{"compound": "bare Ru(0001)", "system": "ordered monolayer of the thiol C4H10S (R-SH → RS* + ½ H2, R = butyl)", "method": "rev-vdW-DF2", "remark": "not checked against measurements; a small difference, which magnifies errors", "ΔE per added molecule (3.97 → 4.54 molecules/nm², ΔE < 0 favorable) [eV]": -2.3, "ΔE per added molecule (4.54 → 5.29 molecules/nm², ΔE < 0 favorable) [eV]": -2.4}